{"compound": "W substituting for Si near the interface of SiO2 on Si3N4", "system": "at a depth of 1.2 Å in amorphous SiO2 from interface 2, with 1 N and 3 O nearest neighbors", "method": "DFT-r2SCAN", "remark": "one site in one model; a metastable level in HSE06; includes a wider rearrangement of the stack; not converged with the cell's size; the same calculation in HSE06 missed its lab check", "transition level above valence band of amorphous Si3N4 (-1/-2) [eV]": 2.67}
{"compound": "reaction Ni(acac)2* → Ni(acac)* + acac* on Ni/Si-terminated NiSi(111) precovered with 2.6 Si per nm²", "system": "1.54 nm² cell, acac: acetylacetonate", "method": "rev-vdW-DF2", "remark": "this method missed its lab check on clean surfaces' barriers; DFT didn't follow the whole path", "activation barrier from the adsorbed reactant [eV]": 0.05, "energy of the transition state relative to the gas-phase reactant [eV]": -1.64}
{"compound": "glassy Ga2O3", "system": "O atom (bonded to 2 Ga; to 3 Ga without the defect; 2.84 Å from the defect) at an O vacancy (charge 0; the missing O was bonded to 3 Ga; nearest metals Ga at 1.4 Å, Ga at 1.7 Å, Ga at 2.3 Å, Ga at 3.3 Å and Ga at 3.4 Å)", "method": "DFT-r2SCAN", "remark": "such values missed their lab check; a learned potential made the glass; includes a lasting rearrangement of the glass", "quadrupole coupling C_Q of ¹⁷O [MHz]": 5.83, "field-gradient asymmetry η": 0.66}
{"compound": "bare Ti(0001) substrate", "system": "ordered monolayer of the phosphonic acid C4H11O3P (R-PO(OH)2 → RPO3H* + ½ H2, R = butyl), molecules packed at 4.49 per nm², 1 to a cell", "method": "optB88-vdW on rev-vdW-DF2 geometries", "remark": "not checked against measurements; r2SCAN+rVV10's magnetism here may be an artefact; without spin, though the layer may be magnetic", "reaction energy per molecule (from the uncoated surface and the gas, negative if favourable) [eV]": -4.39}
{"compound": "Ge", "space_group": "Fd-3m", "system": "cleavage through a sheet of Sn on Ge sites in the (111) plane, 1.79 Sn per nm² or 1 per 4 primitive cells of the plane, neutral cell, cut between atomic planes 2.46 Å apart", "method": "DFT-r2SCAN", "remark": "on a k-mesh that may miss the band edges", "calculated band gap (at a rigid opening of 2.2 Å) [eV]": 0.00}
{"compound": "glassy In2O3", "system": "O atom (neighbours In at 2.21 Å (which has 6 O), In at 2.28 Å (6 O), In at 2.30 Å (5 O), In at 2.32 Å (4 O); 2.46 Å from the defect) at an O vacancy with one H 3.3 Å away (charge 0; as H on metal; the missing O was bonded to 3 In; the metals nearest to the vacant site are In at 1.6 Å, In at 2.1 Å, In at 2.4 Å, In at 3.1 Å and In at 3.8 Å)", "method": "DFT-r2SCAN", "remark": "not checked against measurements; a learned potential made the glass; this form is never the stable one in HSE06", "isotropic ¹⁷O hyperfine coupling [MHz]": -41.6, "principal ¹⁷O hyperfine value (smallest in size) [MHz]": -31.1, "principal ¹⁷O hyperfine value (middle in size) [MHz]": -31.2, "principal ¹⁷O hyperfine value (largest in size) [MHz]": -62.6}
{"compound": "Ru(cymene)(chd) adsorbed on Ru(10-15) precovered with 5.9 O per nm²", "system": "1.69 nm² cell, chd: 1,3-cyclohexadiene, cymene: p-cymene", "method": "rev-vdW-DF2", "remark": "this method missed its lab check on clean surfaces; the layer rearranges into a higher form than its reference, and a lower one may exist; an adsorbate's ring lies on the surface, and has nearly left its metal; an adsorbed state may be short-lived; it may split as it lands; the search may have missed a lower arrangement of the layer", "adsorption energy (negative if bound) [eV]": -3.21, "change in adsorption energy from the clean surface (positive if weaker) [eV]": 2.45}
{"compound": "monoclinic hafnium oxide", "system": "aluminum-for-hafnium substitution adjacent to the copper interstitial, charge +3, spin 1/2, about C1 symmetry, nucleus: Hf with 7 O at 2.02 to 2.21 Å, 2.18 Å from the atom with the most spin", "method": "DFT-HSE06", "net spin on the atom (in its Voronoi cell) [electrons]": -0.011, "net p spin on the atom (in its PAW sphere) [electrons]": -0.001, "net d spin on the atom (in its PAW sphere) [electrons]": -0.011}
{"compound": "wurtzite AlN", "space_group": "P63mc", "system": "Be on Al's site next to Ti on Al's site, charge +1, spin 1/2, about Cs symmetry, nucleus: N with 3 Al at 1.89 Å, with the most spin", "method": "DFT-HSE06", "principal ¹⁴N hyperfine value (smallest in size) [MHz]": -13.4, "principal ¹⁴N hyperfine value (middle in size) [MHz]": -13.5, "principal ¹⁴N hyperfine value (largest in size) [MHz]": 92.7, "core-polarization part of the isotropic ¹⁴N hyperfine coupling [MHz]": -35.1}
{"compound": "Mg at the (114)[1-10] Σ9 STGB of fcc Rh", "system": "segregant areal density 0.82 nm^-2", "method": "DFT-PBEsol", "remark": "the same calculation in r2SCAN missed its lab check", "segregation energy from its most stable site in bulk Rh (negative if bound) (most stable site) [eV]": -0.70}
{"compound": "hexagonal tantalum nitride", "space_group": "P-6m2, No. 187", "system": "iron diffusion by exchange with a vacancy, substitutional on the N site, paired with V_N", "method": "DFT-r2SCAN", "remark": "not checked against measurements; a lower path may be missing; activation energies built on it missed their lab check", "migration barrier (within the (001) plane) [eV]": 4.37, "upper bound on the migration barrier (in all three dimensions) [eV]": 6.29, "top of the highest hop in which the guest moves (above the lowest guest-vacancy pair) [eV]": 2.66}
{"compound": "amorphous 1:4:1 indium-gallium-zinc oxide", "system": "In atom (bonded to 5 O; 2.70 Å from the defect) at interstitial H (charge -1; as a hydroxyl; nearest metals Ga at 2.5 Å, Ga at 2.7 Å, In at 2.7 Å, In at 2.7 Å and Zn at 2.8 Å)", "method": "DFT-r2SCAN", "remark": "such values missed their lab check, which had only other elements; a learned potential made the glass; metals trap two of the electrons, and in HSE06 such forms are almost never as stable as charge +1; includes a lasting rearrangement of the glass", "quadrupole coupling C_Q of ¹¹⁵In [MHz]": 276, "field-gradient asymmetry η": 0.27}
{"compound": "amorphous 1:3:6 indium-gallium-zinc oxide", "system": "O atom (bonded to 1 Ga and 2 Zn; to 1 In, 1 Ga and 1 Zn without the defect; 2.77 Å from the defect) at an O vacancy holding one H (charge -1; as H on metal; the missing O was bonded to 1 Ga and 2 Zn; nearest metals Ga at 1.8 Å, Zn at 1.9 Å, Zn at 2.5 Å, Ga at 2.9 Å and Zn at 3.4 Å)", "method": "LAK on r2SCAN geometries", "remark": "such values missed their lab check; a learned potential made the glass; it may ionize in a larger cell; metals trap two of the electrons, and in HSE06 such forms are almost never as stable as charge +1", "quadrupole coupling C_Q of ¹⁷O [MHz]": 5.02}
{"compound": "cubic silicon", "space_group": "Fd-3m, No. 227", "system": "Ir substituting for Si at the 90° Shockley partial, Burgers vector 1/6⟨112⟩, line along ⟨110⟩, glide plane (111), core structure: glide set, with the double-period reconstruction, one defect per 15.4 Å of line", "method": "DFT-r2SCAN", "remark": "this method missed its lab check", "binding energy to the dislocation (positive if they attract, Fermi level 0.07 eV above the valence band) [eV]": 0.10, "binding energy to the dislocation (positive if they attract, Fermi level 0.59 eV above the valence band) [eV]": 0.93}
{"compound": "decomposition of surface-bound (CH3)3CNH2 to surface-bound (CH3)3CNH and H on Mo(110) with 1.7 coadsorbed C6H6 per nm²", "system": "surface cell area 1.75 nm²", "method": "r2SCAN+rVV10//rev-vdW-DF2", "remark": "the same calculation in rev-vdW-DF2 missed its lab check on clean surfaces' barriers; the clean surface's cell may differ in width", "energy of the transition state less that on the clean surface, both relative to the gas [eV]": 0.29}
{"compound": "bimolecular gas-phase exchange TiH2I2 + SiH4 → TiH3I + SiH3I", "method": "ωB97M-V//ωB97X-D3(BJ)", "remark": "not checked against measurements", "reaction enthalpy at 298 K [kJ/mol]": 111.9, "Gibbs energy of reaction at 100 °C and 1 bar [kJ/mol]": 107.0, "Gibbs energy of reaction at 200 °C and 1 bar [kJ/mol]": 105.2, "Gibbs energy of reaction at 300 °C and 1 bar [kJ/mol]": 103.2, "Gibbs energy of reaction at 400 °C and 1 bar [kJ/mol]": 101.1}
{"compound": "amorphous In-Zn oxide (In:Zn = 1:1)", "system": "O atom (bonded to 2 In and 1 Zn; 3.57 Å from the defect) at an O vacancy holding one H (charge +1; as H on metal; the missing O was bonded to 2 In and 2 Zn; nearest metals Zn at 1.9 Å, In at 2.1 Å, In at 2.2 Å, Zn at 2.3 Å and Zn at 3.0 Å)", "method": "LAK on r2SCAN geometries", "remark": "such values missed their lab check; a learned potential made the glass", "quadrupole coupling C_Q of ¹⁷O [MHz]": 4.57}
{"compound": "W(110)-(2×1) with 0.5 ML of O in threefold hollow sites", "system": "N atom (in C2H6N; bonded to 2 C, and to 2 W of the surface) of the adsorbed product of the step SiMe3(NMe2) → SiMe3* + NMe2*, adsorbate coverage of 0.88 per nm²", "method": "r2SCAN ΔSCF on r2SCAN+rVV10 geometries", "remark": "not checked against measurements; the product may have lower forms", "core-level N 1s binding-energy shift (relative to N bonded to 2 C and Si in gaseous SiMe3(NMe2), after adding the adsorbate-free surface's work function) [eV]": -0.20, "initial-state part of the N 1s shift (relative to N bonded to 2 C and Si in gaseous SiMe3(NMe2), after adding the adsorbate-free surface's work function) [eV]": 2.69, "final-state (screening) part of the N 1s shift (relative to N bonded to 2 C and Si in gaseous SiMe3(NMe2), after adding the adsorbate-free surface's work function) [eV]": -2.89}
{"compound": "gaseous niobium pentachloride (NbCl5)", "system": "Cl atom (bonded to Nb; Cl-Nb 2.27 Å; one of 3 alike), single molecule in vacuum", "method": "all-electron r2SCAN ΔSCF on r2SCAN+rVV10 geometries", "remark": "its lab check passed, but lacked some of these elements", "core-level Cl 2p3/2 binding-energy shift (relative to Cl bonded to H in gaseous HCl) [eV]": -1.26}
{"compound": "solid Ti(C11H19N2)3(C4H6N3) (C11H19N2 has SMILES CC(C)(C)c1cc(C(C)(C)C)[n-]n1, C4H6N3 has SMILES Cc1n[n-]c(C)n1)", "system": "disordered molecular crystal modeled as ordered, space group P21/c, 4 formula units in the primitive cell", "method": "rev-vdW-DF2", "mean Ti-N bond length [Å]": 2.042, "shortest intermolecular N-H contact [Å]": 2.51, "shortest intermolecular H-H contact [Å]": 2.14, "shortest intermolecular C-H contact [Å]": 2.77}
{"compound": "magnesium oxide", "system": "nitrogen-for-oxygen substitution adjacent to a magnesium vacancy, charge +1, spin 1, about Cs symmetry, nucleus: Mg with 6 O at 2.03 to 2.26 Å, 2.81 Å from the atom with the most spin, mean of 2 alike", "method": "PBEsol on HSE06 geometries", "quadrupole coupling eQVzz/h of ²⁵Mg [MHz]": 6.17, "net spin on the atom (in its Voronoi cell) [electrons]": 0.009}
{"compound": "OH/H-terminated GaAs(110) (OH on every top Ga, H on every top As)", "system": "etch step *Ga + *OH + HCl(g) + H2O(g) → *Ga-Cl + H2O(g) + H2O(g) (HCl turning OH into H2O, with H2O as the proton's relay), 1.35 nm² surface cell", "method": "rev-vdW-DF2//r2SCAN+rVV10", "remark": "not checked against measurements; a better way to the gas may need less; the surface is metastable, as it has a lower form", "desorption energy of both gaseous products [eV]": 1.25}
{"compound": "SiO2/Si(110)", "system": "O atom (bonded to 2 Si at 1.62 to 1.66 Å with an angle of 136°; 3.8 Å from the defect's centre; 0.2 Å into the amorphous SiO2 from the interface) at interstitial H (charge -1; 1.3 Å into the amorphous SiO2 from the interface) in a stack", "method": "PBEsol ΔSCF on HSE06 geometries", "remark": "atoms' shifts narrowly missed their lab check; one small model of the interface", "core-level O 1s binding-energy shift (relative to the same atom without the defect) [eV]": -0.19, "initial-state part of the O 1s shift (relative to the same atom without the defect) [eV]": -0.17, "final-state (screening) part of the O 1s shift (relative to the same atom without the defect) [eV]": -0.02}
{"compound": "silicon dangling bond backed by one germanium, one oxygen and one silicon atom near the interface of HfO2/SiO2 on Si0.5Ge0.5(001) strained to the silicon lattice", "system": "0.4 Å into the Si0.5Ge0.5 from interface 4, the lower (001) face of Si0.5Ge0.5 against SiO2, total charge 0, reaction: Si-H + H2O → Si-OH + H2", "method": "DFT-HSE06", "remark": "one path at one site in one model; not checked against measurements", "energy of the transition state relative to the neutral passivated site alone and H2O in the gas [eV]": 1.23}
{"compound": "monoclinic Al7BN8", "space_group": "Cm, No. 8", "system": "strontium-for-boron substitution, alloy with an ordered atomic arrangement", "method": "r2SCAN with HSE06 band edges + a polaron self-interaction correction", "remark": "such peaks were too low in GaN; this method missed its lab check on levels", "emission peak if radiative (electron capture at charge 0) [eV]": 3.27}
{"compound": "β-silicon nitride", "system": "aluminum-for-silicon substitution adjacent to the hydrogen interstitial, total magnetic moment 0 μB for q = 0 and 1 μB for q = -1, metastable configuration at q = -1", "method": "r2SCAN + one-dimensional multiphonon theory with HSE06 coupling", "remark": "one charge is never the lowest (negative U); one charge would lose its carrier to a band; from an extrapolated curve; such values missed their lab check badly, and real capture can be far faster", "direct multiphonon capture cross-section at 300 K (electron capture at charge 0) [cm²]": 5e-20}
{"compound": "cubic Ga7AlAs8", "space_group": "F-43m, No. 216", "system": "niobium-for-gallium substitution, ordered-alloy cell, site 4a, As coordination number 4, mean interatomic distance to these As atoms 2.46 Å", "method": "DD-RSH-CAM", "zero phonon line (electron capture at charge +1) [eV]": 1.36, "relaxation energy (electron capture at charge +1) [eV]": 0.10, "mean phonon energy (electron capture at charge +1) [meV]": 27, "lower bound on the Huang Rhys factor (electron capture at charge +1)": 3.8, "classical barrier to nonradiative capture (electron capture at charge +1) [eV]": 3.83, "emission peak if radiative (electron capture at charge +1) [eV]": 1.26}
{"compound": "amorphous In-Zn oxide (In:Zn = 1:2)", "system": "H atom (neighbours In at 1.90 Å (which has 5 O), In at 1.94 Å (5 O); nearest O at 2.50 and 2.58 Å) at an O vacancy holding one H (charge +1; as H on metal; the missing O was bonded to 2 In and 2 Zn; nearest metals Zn at 1.9 Å, In at 2.0 Å, Zn at 2.3 Å, In at 2.4 Å and Zn at 3.3 Å)", "method": "LAK on r2SCAN geometries", "remark": "such values missed their lab check, which had only other elements; a learned potential made the glass", "quadrupole coupling C_Q of ²H [MHz]": 0.066, "field-gradient asymmetry η": 0.10}
{"compound": "amorphous 2:1:1 indium-gallium-zinc oxide", "system": "O atom (bonded to 2 In and 1 Ga; 3.75 Å from the defect) at an O vacancy holding one H (charge -1; as H on metal; the missing O was bonded to 2 In and 1 Ga; nearest metals In at 2.0 Å, In at 2.1 Å, Ga at 2.1 Å, Zn at 2.7 Å and Zn at 3.2 Å)", "method": "HSE06 on r2SCAN geometries", "remark": "such values missed their lab check; a learned potential made the glass; it may ionize in a larger cell; metals trap two of the electrons, and in HSE06 such forms are almost never as stable as charge +1", "quadrupole coupling C_Q of ¹⁷O [MHz]": 5.35}
{"compound": "pristine β-Mo2N(001)", "system": "etch step ClF3(g) → Cl (on 2 Mo) + 3 F (each on 1 Mo) (ClF3 breaking its Cl-F bond), 1.44 nm² surface cell", "method": "r2SCAN+rVV10", "remark": "not checked against measurements; its electronic state is in doubt; r2SCAN+rVV10's magnetism here may be an artefact; the surface is metastable, as it has a lower form", "reaction energy (from the separated reactants to the product) [eV]": -13.24}
{"compound": "a-InZnO (In:Zn = 2:1)", "system": "O atom (bonded to 2 In and 2 Zn; 2.77 Å from the defect) at an O vacancy holding one H (charge +1; as H on metal; the missing O was bonded to 3 In and 1 Zn; nearest metals In at 2.1 Å, In at 2.2 Å, In at 2.5 Å, Zn at 2.7 Å and In at 3.6 Å)", "method": "LAK on r2SCAN geometries", "remark": "such values missed their lab check; a learned potential made the glass; includes a lasting rearrangement of the glass", "quadrupole coupling C_Q of ¹⁷O [MHz]": 2.26}
{"compound": "amorphous InGaZnO4 with 6.9 OH/nm²", "system": "band of the O-H stretch of weakly hydrogen-bonded OH bonded to In and Zn (one mode per cell) at the reacting site after the step O-H* + O-SiH2(NHtBu)* → (O)2SiH2* + tBuNH2 (earlier: SiH2(NHtBu)2 binds at O-H and loses NHtBu as tBuNH2), cell area 1.2 nm²", "method": "r2SCAN+rVV10", "remark": "not checked against measurements; one small patch, and a learned potential made the glass; the product may have lower forms", "infrared intensity (per cell, field normal to the surface) [km/mol]": 6.8}